Relaxed structures from a DFT study of C on As's site next to a vacancy of As in GaAs (F-43m)

They can include metastable forms and reference structures, such as a clean host or a free molecule. Learned potentials proposed many of the starting structures, and made any amorphous part.

A periodic cell (As106CGa108, charge -2), relaxed in HSE06:
215
Lattice="0 0 -17.0037 17.0042 0 0 0 -17.0043 0" pbc="T T T"
Ga 8.411 -14.209 -16.989
Ga 5.706 -11.279 -16.963
Ga 2.802 -2.902 -16.991
As 6.847 -15.701 -15.835
As 1.652 -15.499 -15.817
As 4.237 -1.434 -15.665
As 12.753 -15.593 -15.598
As 9.884 -12.785 -15.598
As 15.611 -12.767 -15.603
As 4.275 -12.724 -15.614
As 1.421 -9.91 -15.587
As 7.114 -9.868 -15.558
As 12.745 -9.948 -15.59
As 4.256 -7.063 -15.602
As 9.938 -7.068 -15.584
As 15.567 -7.101 -15.582
As 1.389 -4.295 -15.57
As 7.082 -4.257 -15.598
As 12.761 -4.222 -15.592
As 9.876 -1.413 -15.622
As 15.648 -1.381 -15.624
Ga 2.849 -16.99 -14.266
Ga 8.364 -16.974 -14.311
Ga 0.133 -14.195 -14.297
Ga 5.683 -14.213 -14.265
Ga 14.201 -16.999 -14.191
Ga 11.315 -14.186 -14.179
Ga 14.179 -11.362 -14.175
Ga 2.844 -11.337 -14.185
Ga 8.501 -11.348 -14.167
Ga -0.002 -8.505 -14.164
Ga 5.669 -8.473 -14.158
Ga 11.34 -8.512 -14.171
Ga 2.833 -5.678 -14.159
Ga 8.501 -5.658 -14.17
Ga 14.166 -5.656 -14.17
Ga 0.007 -2.824 -14.177
Ga 5.655 -2.816 -14.216
Ga 11.319 -2.805 -14.184
As 4.255 -15.592 -12.795
As 9.852 -15.614 -12.816
As 15.654 -15.572 -12.814
As 1.438 -12.767 -12.771
As 7.072 -12.791 -12.786
As 12.748 -12.774 -12.758
As 15.587 -9.934 -12.751
As 12.754 -7.085 -12.754
As 4.251 -4.236 -12.766
As 9.918 -4.233 -12.752
As 15.59 -4.239 -12.751
As 1.437 -1.389 -12.792
As 7.066 -1.406 -12.784
As 12.761 -1.401 -12.758
As 4.258 -9.918 -12.746
As 9.921 -9.929 -12.748
As 1.417 -7.093 -12.735
As 7.088 -7.068 -12.733
Ga 0.019 -17 -11.352
Ga 11.298 -16.997 -11.354
Ga 14.193 -14.187 -11.359
Ga 2.852 -14.193 -11.349
Ga 8.487 -14.19 -11.348
Ga 0.008 -11.361 -11.343
Ga 5.664 -11.38 -11.342
Ga 11.336 -11.352 -11.329
Ga 2.841 -8.502 -11.311
Ga 8.498 -8.514 -11.33
Ga 14.173 -8.506 -11.335
Ga 0.008 -5.652 -11.325
Ga 11.335 -5.662 -11.338
Ga 5.663 -5.642 -11.325
Ga 2.846 -2.802 -11.349
Ga 8.489 -2.807 -11.344
Ga 14.183 -2.818 -11.323
Ga 5.65 0.001 -11.349
As 1.43 -15.595 -9.914
As 7.07 -15.599 -9.911
As 12.746 -15.594 -9.917
As 4.257 -12.796 -9.894
As 9.91 -12.776 -9.918
As 15.592 -12.772 -9.914
As 7.08 -9.951 -9.923
As 1.423 -9.942 -9.91
As 12.754 -9.927 -9.917
As 4.249 -7.059 -9.893
As 9.92 -7.087 -9.92
As 15.591 -7.083 -9.917
As 1.43 -4.221 -9.917
As 7.08 -4.222 -9.909
As 12.756 -4.244 -9.917
As 4.253 -1.407 -9.903
As 9.887 -1.397 -9.895
As 15.623 -1.409 -9.899
Ga 2.842 -16.995 -8.458
Ga 14.195 -16.998 -8.482
Ga 0.012 -14.187 -8.486
Ga 11.301 -14.192 -8.466
Ga 2.838 -11.369 -8.484
Ga 8.49 -11.37 -8.484
Ga 14.167 -11.352 -8.499
Ga 0.007 -8.507 -8.5
Ga 5.664 -8.521 -8.509
Ga 11.335 -8.508 -8.497
Ga 8.499 -5.66 -8.51
Ga 14.179 -5.66 -8.495
Ga 2.848 -5.604 -8.462
Ga 5.671 -2.816 -8.456
Ga 11.332 -2.822 -8.505
Ga 5.648 -14.238 -8.437
Ga 0.06 -2.804 -8.444
Ga 8.443 -0.004 -8.437
As 1.431 -12.788 -7.055
As 7.059 -12.779 -7.053
As 12.754 -12.777 -7.073
As 4.247 -9.93 -7.077
As 9.917 -9.938 -7.082
As 15.588 -9.929 -7.084
As 1.42 -7.064 -7.097
As 7.088 -7.101 -7.106
As 12.755 -7.084 -7.082
As 9.918 -4.244 -7.09
As 15.598 -4.233 -7.081
As 12.747 -1.403 -7.081
As 4.27 -15.671 -6.977
As 9.84 -15.577 -7.01
As 15.643 -15.614 -7.033
As 4.241 -4.18 -7.009
As 1.516 -1.433 -6.988
As 7.007 -1.38 -6.982
Ga 14.194 -14.189 -5.655
Ga 0.005 -11.352 -5.667
Ga 11.314 -11.374 -5.656
Ga 2.838 -8.481 -5.68
Ga 8.501 -8.506 -5.671
Ga 14.177 -8.503 -5.663
Ga 5.676 -5.67 -5.699
Ga 11.335 -5.658 -5.668
Ga 0.046 -5.618 -5.663
Ga 8.481 -2.834 -5.677
Ga 14.183 -2.809 -5.662
Ga 11.311 0 -5.654
Ga 0.128 -16.994 -5.575
Ga 2.835 -14.222 -5.608
Ga 5.653 -11.352 -5.637
Ga 8.322 -14.238 -5.524
Ga 3.089 -2.605 -5.398
Ga 5.441 -0.228 -5.352
As 1.393 -9.876 -4.279
As 7.079 -9.914 -4.25
As 4.251 -7.072 -4.26
As 9.912 -7.079 -4.254
As 15.595 -7.05 -4.262
As 1.492 -4.191 -4.267
As 7.051 -4.244 -4.277
As 12.746 -4.227 -4.253
As 12.751 -15.593 -4.245
As 9.869 -12.79 -4.235
As 15.639 -12.801 -4.235
As 4.223 -12.748 -4.214
As 12.757 -9.945 -4.25
C 4.312 -1.489 -4.224
As 9.872 -1.391 -4.244
As 15.619 -1.413 -4.24
As 1.654 -15.723 -4.069
As 6.788 -15.582 -4.022
Ga 5.518 -2.687 -3.097
Ga 2.799 -11.288 -2.873
Ga 8.404 -16.99 -2.818
Ga 0.115 -14.23 -2.835
Ga 11.313 -14.192 -2.823
Ga 8.469 -11.35 -2.827
Ga 14.194 -11.371 -2.836
Ga 5.657 -8.493 -2.837
Ga 11.331 -8.513 -2.838
Ga 16.99 -8.483 -2.84
Ga 14.162 -5.654 -2.838
Ga 2.833 -5.65 -2.828
Ga 8.477 -5.644 -2.847
Ga 0.032 -2.852 -2.833
Ga 11.312 -2.805 -2.841
Ga 3.346 -0.394 -2.797
Ga 14.191 0 -2.833
Ga 5.249 -14.136 -2.408
As 4.266 -4.197 -1.487
As 1.495 -1.454 -1.461
As 7.017 -1.491 -1.506
As 9.876 -15.59 -1.415
As 15.628 -15.595 -1.427
As 12.752 -12.772 -1.421
As 1.457 -12.734 -1.434
As 7.044 -12.735 -1.391
As 4.251 -9.913 -1.419
As 9.908 -9.928 -1.416
As 15.594 -9.928 -1.424
As 1.413 -7.083 -1.421
As 7.085 -7.078 -1.424
As 12.753 -7.09 -1.421
As 15.588 -4.251 -1.417
As 9.916 -4.249 -1.429
As 12.752 -1.406 -1.422
Ga 5.16 -0.113 -0.601
Ga 3.282 -14.104 -0.433
Ga 0.126 -16.978 -0.047
Ga 11.313 -16.999 -0.015
Ga 14.191 -14.189 -0.015
Ga 11.316 -11.367 -0.004
Ga 0.025 -11.344 -0.009
Ga 2.84 -8.494 -0.007
Ga 8.517 -8.477 0
Ga 14.161 -8.524 -0.005
Ga 16.985 -5.69 0.001
Ga 5.656 -5.629 -0.048
Ga 11.347 -5.649 -0.009
Ga 8.454 -2.836 -0.048
Ga 14.194 -2.805 -0.006

A periodic cell (As106CGa108), relaxed in HSE06:
215
Lattice="0 0 -17.0037 17.0042 0 0 0 -17.0043 0" pbc="T T T"
Ga 2.866 -14.144 -16.974
Ga 2.845 -8.498 -16.982
Ga 8.481 -8.464 -17.001
Ga 3.331 -3.328 -16.995
Ga 8.483 -2.826 -16.993
Ga 14.2 -2.787 -16.993
As 15.778 -1.351 -15.786
As 1.428 -15.62 -15.663
As 1.484 -4.254 -15.658
As 7.035 -4.276 -15.651
As 4.251 -1.476 -15.656
As 7.077 -15.596 -15.588
As 12.771 -15.596 -15.603
As 9.922 -12.761 -15.59
As 15.598 -12.753 -15.596
As 4.269 -12.724 -15.569
As 1.422 -9.92 -15.582
As 7.094 -9.908 -15.585
As 12.757 -9.918 -15.591
As 9.927 -7.069 -15.59
As 15.597 -7.079 -15.588
As 4.286 -7.035 -15.649
As 12.775 -4.228 -15.596
As 9.92 -1.418 -15.587
Ga 0.045 -2.79 -14.258
Ga 14.274 -0.014 -14.274
Ga 0.013 -14.201 -14.212
Ga 5.669 -14.173 -14.17
Ga 11.347 -14.181 -14.175
Ga 2.841 -11.323 -14.155
Ga 8.506 -11.338 -14.169
Ga 14.176 -11.339 -14.174
Ga 0.007 -8.504 -14.17
Ga 5.673 -8.468 -14.196
Ga 11.34 -8.495 -14.174
Ga 2.86 -5.695 -14.182
Ga 8.474 -5.66 -14.202
Ga 14.183 -5.652 -14.177
Ga 5.691 -2.85 -14.184
Ga 11.346 -2.827 -14.172
Ga 2.817 -0.032 -14.227
Ga 8.502 -0.002 -14.174
As 4.244 -15.618 -12.788
As 9.921 -15.591 -12.755
As 15.605 -15.598 -12.775
As 1.423 -12.772 -12.772
As 12.757 -12.756 -12.757
As 4.261 -9.893 -12.756
As 9.922 -9.915 -12.754
As 15.592 -9.92 -12.754
As 1.425 -7.083 -12.756
As 7.086 -7.075 -12.751
As 12.762 -7.073 -12.76
As 4.257 -4.253 -12.761
As 9.908 -4.246 -12.771
As 15.63 -4.22 -12.808
As 1.43 -1.424 -12.767
As 7.083 -1.42 -12.757
As 12.808 -1.403 -12.808
As 7.086 -12.757 -12.748
Ga 14.177 -14.181 -11.351
Ga 0.013 -5.645 -11.357
Ga 14.19 -2.829 -11.365
Ga 11.358 -0.008 -11.358
Ga 2.839 -14.188 -11.349
Ga 8.5 -14.178 -11.328
Ga 0.008 -11.347 -11.344
Ga 5.666 -11.335 -11.332
Ga 11.338 -11.337 -11.338
Ga 2.843 -8.492 -11.324
Ga 8.501 -8.499 -11.334
Ga 14.175 -8.495 -11.339
Ga 5.669 -5.662 -11.328
Ga 11.332 -5.662 -11.345
Ga 2.844 -2.837 -11.34
Ga 8.499 -2.836 -11.335
Ga 0.012 -0.005 -11.345
Ga 5.658 -0.008 -11.342
As 1.422 -15.594 -9.917
As 7.071 -15.598 -9.913
As 12.755 -15.59 -9.925
As 4.248 -12.766 -9.909
As 9.916 -12.753 -9.918
As 15.59 -12.759 -9.926
As 1.423 -9.922 -9.916
As 7.081 -9.916 -9.912
As 12.754 -9.914 -9.923
As 4.25 -7.069 -9.9
As 9.917 -7.077 -9.917
As 15.597 -7.065 -9.933
As 1.423 -4.244 -9.917
As 7.078 -4.241 -9.904
As 12.76 -4.239 -9.928
As 4.249 -1.42 -9.912
As 9.91 -1.411 -9.917
As 15.594 -1.419 -9.923
Ga 0.004 -14.17 -8.502
Ga 5.655 -14.197 -8.473
Ga 11.328 -14.177 -8.503
Ga 2.836 -11.337 -8.48
Ga 8.495 -11.341 -8.496
Ga 14.17 -11.337 -8.51
Ga 0.004 -8.487 -8.506
Ga 5.664 -8.498 -8.488
Ga 11.334 -8.5 -8.503
Ga 8.496 -5.665 -8.492
Ga 14.181 -5.66 -8.5
Ga 2.842 -5.64 -8.476
Ga 0.007 -2.83 -8.497
Ga 5.655 -2.833 -8.472
Ga 11.317 -2.838 -8.499
Ga 2.833 -0.006 -8.488
Ga 8.464 -0.013 -8.468
Ga 14.173 -0.002 -8.506
As 9.904 -15.592 -7.079
As 15.582 -15.582 -7.084
As 1.418 -12.766 -7.065
As 7.074 -12.761 -7.077
As 12.744 -12.752 -7.091
As 4.243 -9.898 -7.055
As 9.914 -9.917 -7.084
As 15.586 -9.908 -7.097
As 1.428 -7.074 -7.07
As 7.077 -7.077 -7.073
As 12.751 -7.074 -7.088
As 15.613 -4.252 -7.062
As 9.885 -4.236 -7.058
As 1.417 -1.42 -7.068
As 12.741 -1.413 -7.09
As 4.239 -15.626 -7.031
As 4.241 -4.228 -7.034
As 7.017 -1.408 -7.012
Ga 0.021 -16.976 -5.673
Ga 8.476 -14.189 -5.653
Ga 14.164 -14.159 -5.669
Ga 0.004 -11.317 -5.677
Ga 5.659 -11.339 -5.658
Ga 11.325 -11.341 -5.665
Ga 8.495 -8.501 -5.665
Ga 14.165 -8.5 -5.673
Ga 11.322 -5.664 -5.671
Ga 14.149 -2.846 -5.686
Ga 11.32 -0.005 -5.66
Ga 2.828 -14.195 -5.629
Ga 2.845 -8.456 -5.613
Ga 0.03 -5.67 -5.623
Ga 5.673 -5.663 -5.633
Ga 2.832 -2.791 -5.599
Ga 8.438 -2.838 -5.613
Ga 5.552 -0.062 -5.503
As 12.745 -15.584 -4.256
As 15.57 -12.715 -4.269
As 12.74 -9.909 -4.251
As 15.559 -1.375 -4.273
As 1.399 -15.603 -4.194
As 7.054 -15.609 -4.222
As 4.242 -12.756 -4.236
As 9.903 -12.762 -4.246
As 1.426 -9.914 -4.246
As 7.079 -9.921 -4.248
As 9.905 -7.074 -4.249
As 15.593 -7.089 -4.244
As 4.242 -7.013 -4.175
As 1.526 -4.286 -4.155
As 6.995 -4.221 -4.167
As 12.745 -4.249 -4.248
As 9.903 -1.423 -4.242
As 4.079 -1.45 -3.974
Ga 16.8 -3.035 -3.052
Ga 16.972 -14.135 -2.863
Ga 14.157 -16.973 -2.81
Ga 5.623 -14.204 -2.817
Ga 11.32 -14.18 -2.828
Ga 2.834 -11.333 -2.816
Ga 8.484 -11.346 -2.826
Ga 14.168 -11.312 -2.832
Ga 0.045 -8.472 -2.829
Ga 5.671 -8.489 -2.839
Ga 11.317 -8.496 -2.835
Ga 8.475 -5.656 -2.841
Ga 14.157 -5.683 -2.845
Ga 11.324 -2.835 -2.826
Ga 8.45 -0.052 -2.816
Ga 5.418 -3.063 -2.578
Ga 3.093 -5.484 -2.549
Ga 2.47 -0.071 -2.489
As 4.19 -15.623 -1.391
As 9.892 -15.614 -1.421
As 15.632 -15.594 -1.434
As 1.419 -12.76 -1.416
As 7.061 -12.773 -1.411
As 12.759 -12.758 -1.422
As 4.257 -9.91 -1.414
As 9.896 -9.909 -1.411
As 15.611 -9.897 -1.42
As 12.748 -7.086 -1.411
As 1.502 -7.049 -1.429
As 7.048 -7.045 -1.418
C 4.304 -4.312 -1.398
As 15.585 -4.274 -1.379
As 9.904 -4.246 -1.414
As 7.013 -1.496 -1.425
As 12.753 -1.416 -1.42
Ga 0.368 -0.062 -0.41
Ga 5.514 -5.509 -0.221
Ga 8.496 -14.18 0
Ga 14.195 -14.183 -0.007
Ga 0.014 -11.334 -0.007
Ga 5.676 -11.322 0.001
Ga 11.333 -11.335 -0.005
Ga 14.181 -8.5 -0.001
Ga 0.053 -5.714 -0.007
Ga 11.342 -5.644 -0.005
Ga 5.677 -0.013 -0.018
Ga 11.332 -0.002 -0.003

A periodic cell (As106CGa108, charge +2), relaxed in HSE06:
215
Lattice="0 0 -17.0037 17.0042 0 0 0 -17.0043 0" pbc="T T T"
Ga 11.311 -17 -16.993
Ga 14.124 -14.124 -16.986
Ga 11.317 -11.317 -16.999
Ga 17 -11.311 -16.993
Ga 2.845 -8.497 -16.986
Ga 8.474 -8.474 -17
Ga 3.361 -3.361 -16.977
Ga 8.497 -2.845 -16.986
Ga 16.684 -16.684 -16.701
As 4.282 -7.037 -15.65
As 1.479 -4.251 -15.663
As 7.037 -4.282 -15.65
As 4.251 -1.479 -15.663
As 1.461 -15.564 -15.563
As 7.087 -15.596 -15.587
As 12.743 -15.587 -15.585
As 4.257 -12.751 -15.584
As 9.914 -12.753 -15.588
As 15.587 -12.743 -15.585
As 1.424 -9.916 -15.581
As 7.083 -9.916 -15.587
As 12.753 -9.914 -15.588
As 9.916 -7.083 -15.587
As 15.596 -7.087 -15.587
As 12.751 -4.257 -15.584
As 15.564 -1.461 -15.563
As 9.916 -1.424 -15.581
Ga 5.67 -14.18 -14.173
Ga 11.327 -14.164 -14.16
Ga 2.842 -11.327 -14.167
Ga 8.499 -11.334 -14.168
Ga 14.163 -11.327 -14.16
Ga 0.005 -8.506 -14.165
Ga 5.672 -8.471 -14.199
Ga 11.334 -8.499 -14.168
Ga 2.858 -5.699 -14.18
Ga 8.471 -5.672 -14.199
Ga 14.18 -5.67 -14.173
Ga 5.699 -2.858 -14.18
Ga 0.077 -2.838 -14.18
Ga 11.327 -2.842 -14.167
Ga 2.838 -0.076 -14.18
Ga 8.506 -0.005 -14.165
Ga 14.137 -16.993 -14.135
Ga 16.993 -14.137 -14.135
As 4.248 -15.619 -12.784
As 7.081 -12.758 -12.756
As 12.751 -12.751 -12.751
As 4.261 -9.901 -12.769
As 9.919 -9.919 -12.753
As 1.424 -7.085 -12.759
As 7.085 -7.085 -12.756
As 12.758 -7.081 -12.756
As 4.258 -4.258 -12.765
As 9.901 -4.261 -12.769
As 15.619 -4.248 -12.784
As 7.085 -1.424 -12.759
As 9.916 -15.589 -12.749
As 15.587 -15.587 -12.746
As 1.43 -12.742 -12.74
As 15.589 -9.916 -12.749
As 1.428 -1.428 -12.732
As 12.742 -1.431 -12.74
Ga 2.843 -14.186 -11.345
Ga 8.498 -14.171 -11.332
Ga 14.163 -14.163 -11.329
Ga 0.001 -11.327 -11.325
Ga 5.669 -11.331 -11.342
Ga 11.333 -11.333 -11.333
Ga 2.846 -8.498 -11.339
Ga 8.502 -8.502 -11.336
Ga 14.171 -8.498 -11.332
Ga 0.012 -5.669 -11.342
Ga 5.673 -5.673 -11.337
Ga 11.331 -5.669 -11.342
Ga 2.856 -2.856 -11.327
Ga 8.498 -2.846 -11.339
Ga 14.186 -2.843 -11.345
Ga -0.001 0.001 -11.326
Ga 5.669 -0.012 -11.342
Ga 11.327 -0.001 -11.325
As 1.423 -15.589 -9.919
As 7.079 -15.596 -9.922
As 12.751 -15.588 -9.917
As 4.253 -12.759 -9.919
As 9.918 -12.754 -9.919
As 15.588 -12.751 -9.917
As 1.425 -9.909 -9.917
As 7.084 -9.919 -9.919
As 12.754 -9.918 -9.919
As 4.255 -7.083 -9.916
As 9.919 -7.084 -9.919
As 15.596 -7.079 -9.922
As 1.425 -4.259 -9.918
As 7.083 -4.255 -9.916
As 12.759 -4.253 -9.919
As 4.259 -1.425 -9.918
As 9.909 -1.425 -9.917
As 15.589 -1.423 -9.919
Ga 0.004 -14.167 -8.508
Ga 5.671 -14.181 -8.496
Ga 11.333 -14.17 -8.501
Ga 2.848 -11.319 -8.499
Ga 8.503 -11.337 -8.503
Ga 14.17 -11.333 -8.501
Ga 0.006 -8.494 -8.498
Ga 5.672 -8.5 -8.498
Ga 11.337 -8.503 -8.503
Ga 2.848 -5.664 -8.495
Ga 8.5 -5.672 -8.498
Ga 14.181 -5.671 -8.496
Ga 0 -2.849 -8.511
Ga 5.664 -2.848 -8.495
Ga 11.319 -2.848 -8.499
Ga 2.849 0 -8.511
Ga 8.494 -0.006 -8.498
Ga 14.167 -0.004 -8.508
As 4.258 -15.615 -7.062
As 9.913 -15.59 -7.087
As 15.584 -15.584 -7.089
As 7.083 -12.756 -7.086
As 12.753 -12.753 -7.085
As 1.414 -12.74 -7.095
As 4.25 -9.893 -7.062
As 9.921 -9.921 -7.087
As 15.59 -9.913 -7.087
As 1.436 -7.082 -7.077
As 7.084 -7.084 -7.081
As 12.756 -7.083 -7.086
As 4.256 -4.256 -7.063
As 15.615 -4.258 -7.062
As 9.893 -4.25 -7.062
As 1.426 -1.426 -7.107
As 7.082 -1.436 -7.077
As 12.74 -1.415 -7.095
Ga 8.5 -14.172 -5.67
Ga 14.168 -14.168 -5.67
Ga 2.854 -14.14 -5.7
Ga 0.007 -11.32 -5.67
Ga 5.676 -11.328 -5.675
Ga 11.336 -11.336 -5.668
Ga 8.504 -8.504 -5.673
Ga 14.172 -8.5 -5.67
Ga 11.328 -5.676 -5.675
Ga 14.14 -2.854 -5.699
Ga 2.822 -2.822 -5.677
Ga 0.014 -0.014 -5.72
Ga 11.32 -0.007 -5.67
Ga 2.851 -8.458 -5.62
Ga 0.039 -5.684 -5.638
Ga 5.68 -5.68 -5.641
Ga 8.458 -2.851 -5.619
Ga 5.684 -0.039 -5.638
As 1.382 -15.563 -4.275
As 12.743 -15.586 -4.258
As 9.915 -12.754 -4.252
As 4.256 -12.747 -4.251
As 15.586 -12.743 -4.258
As 1.427 -9.909 -4.251
As 7.088 -9.919 -4.255
As 12.754 -9.915 -4.252
As 9.919 -7.088 -4.255
As 12.747 -4.256 -4.251
As 9.909 -1.427 -4.251
As 15.563 -1.382 -4.275
As 7.086 -15.599 -4.243
As 15.599 -7.086 -4.243
As 4.248 -7.019 -4.179
As 1.549 -4.295 -4.172
As 7.019 -4.248 -4.179
As 4.295 -1.549 -4.172
Ga 3.148 -16.726 -3.138
Ga 16.726 -3.148 -3.138
Ga 11.315 -14.179 -2.832
Ga 0.016 -14.111 -2.826
Ga 5.7 -14.143 -2.844
Ga 2.856 -11.31 -2.838
Ga 8.505 -11.328 -2.837
Ga 14.179 -11.315 -2.832
Ga 0.049 -8.469 -2.831
Ga 5.68 -8.493 -2.845
Ga 11.328 -8.505 -2.837
Ga 8.493 -5.68 -2.845
Ga 14.143 -5.7 -2.844
Ga 11.31 -2.856 -2.838
Ga 8.469 -0.049 -2.831
Ga 14.111 -0.016 -2.826
Ga 3.111 -5.498 -2.55
Ga 5.498 -3.111 -2.55
As 15.545 -15.545 -1.466
As 4.288 -15.573 -1.371
As 9.892 -15.611 -1.423
As 1.421 -12.715 -1.417
As 7.096 -12.744 -1.408
As 12.731 -12.731 -1.43
As 4.262 -9.906 -1.415
As 9.898 -9.898 -1.413
As 15.611 -9.892 -1.423
As 7.055 -7.055 -1.423
As 12.744 -7.096 -1.408
As 1.505 -7.046 -1.432
C 4.32 -4.32 -1.4
As 9.906 -4.262 -1.415
As 15.573 -4.288 -1.371
As 7.045 -1.505 -1.432
As 12.715 -1.421 -1.417
Ga 5.529 -5.529 -0.216
Ga 8.503 -14.176 0.001
Ga 2.83 -14.12 -0.018
Ga 5.669 -11.326 -0.002
Ga 14.176 -8.503 0.001
Ga 0.052 -5.728 -0.002
Ga 11.326 -5.669 -0.002
Ga 14.12 -2.83 -0.018
Ga 5.728 -0.052 -0.003
